DFT results

Compound; Case; Theory; Result
indium arsenide; chlorine replacing arsenic, q = +2; r2SCAN; d_Cl–In (4 nearest In) 2.94 Å
indium phosphide; chlorine replacing phosphorus, q = +2; r2SCAN; "d_Cl–In (2 nearest In) 2.89 Å; radial force constant kr between Cl and each of its 2 nearest In neighbours 0.0 eV/Å²; distance from Cl to each of its 3rd to 4th closest In neighbors 2.89 Å; k_stretch(Cl–In) for the 3rd–4th nearest In 0.0 eV/Å²"